Simulation summary

With PBE+U, we obtain for CrTl₂NaF₆ [Fm-3m] a max. atomic spin moment m_s of 2.910 μ_B.
With EAM (force field), we obtain for AgCoAl2 [R3m] a lowest optical phonon frequency at Γ (imaginary shown as negative) of 79.82 1/cm.
With PBE, we obtain for GeBi₂Se₂Te₂ [Imm2] a ΔE_f of -0.16 eV/atom.
Calculations on ordered AlP₀.₂₅Sb₀.₅As₀.₂₅ [Pm] with PBEsol yield a lowest optical phonon frequency at Γ (imaginary shown as negative) of 56.89 1/cm.